PBEsol predicts that MgZn2Se3 (Cmc21) has an electron effective mass of 0.13 m0.

r²SCAN predicts that KRhTe2 (R-3m) has an electron effective mass of 0.25 m0.

PBEsol predicts that Cd2PbZnSe4 (I-42m) has an electron effective mass of 0.32 m0.

r²SCAN predicts that K2Mg2PSb (P4mm) has an electron effective mass of 0.25 m0.

LAK predicts that Ba2H3Cl (P-3m1) has an electron effective mass of 0.57 m0.

r²SCAN gives AgHgAlTe3 (Cm) an electron effective mass of 0.08 m0.

GAM predicts that NaAlS2 (P-4m2) has an electron effective mass of 0.31 m0.

r²SCAN predicts that Ga2Al2BP5 (R3m) has an electron effective mass of 0.22 m0.

HISS predicts that Al6P2As3Sb (P-4m2) (remark: doubtful) has an electron effective mass of 0.31 m0.

r²SCAN predicts that B4NP2As (R3m) (remark: doubtful: the gap is so narrow that the bands may be inverted) has an electron effective mass of 0.30 m0.

PBEsol predicts that BaCa2SrTaNbO9 (P3m1) has an electron effective mass of 0.77 m0.

TASK gives RbNa2NbO4 (I-42m) an electron effective mass of 3.61 m0.

r²SCAN+rVV10 predicts that CaZnO2 (P-4m2) has an electron effective mass of 0.29 m0.

vdW-DF-cx gives K2LiSb (F-43m) an electron effective mass of 0.14 m0.

PBEsol gives Ba4Tl3InSb4 (Cm) (remark: doubtful) an electron effective mass of 0.45 m0.

PBEsol gives Mg3Sb2O8 (R-3m) an electron effective mass of 0.28 m0.

TASK predicts that ZnAl4Sb4S (R3m) has an electron effective mass of 0.26 m0.

PBEsol predicts that Na2Li2ZrO4 (C2/m) has an electron effective mass of 0.60 m0.

r²SCAN+SOC predicts that AuIrO2 (P63/mmc) has an electron effective mass of 0.70 m0.

r²SCAN predicts that Sr2AgAs (R-3m) has an electron effective mass of 0.27 m0.

TASK gives ordered AlP0.6As0.4 (Imm2) (remark: doubtful) an electron effective mass of 0.33 m0.

r²SCAN gives Hf3ZrO8 (P1) an electron effective mass of 1.48 m0.

MGGAC gives Ga6Se5S (P3m1) an electron effective mass of 0.57 m0.

TASK gives magnesium wolframate (MgWO4) (I41/a) an electron effective mass of 1.61 m0.

LDA predicts that ordered Mg0.25Zn0.25Hg0.5S (Cm) has an electron effective mass of 0.09 m0.

PBEsol gives MgGa2Te4 (I-4) an electron effective mass of 0.34 m0.

HSE06 predicts that lithium hexafluoroplumbate(IV) (Li2PbF6) (P-31m) has an electron effective mass of 0.86 m0.

r²SCAN-L gives GaPSSe3 (P1) an electron effective mass of 0.81 m0.

mTASK gives BSeF (R3m) an electron effective mass of 0.34 m0.

r²SCAN gives ordered Cd0.5Hg0.25Zn0.25Se (Pmm2) an electron effective mass of 0.07 m0.

LDA gives Rb2P2SO5 (Imm2) an electron effective mass of 0.55 m0.

PBEsol gives K2LiOCl (P4/mmm) an electron effective mass of 0.44 m0.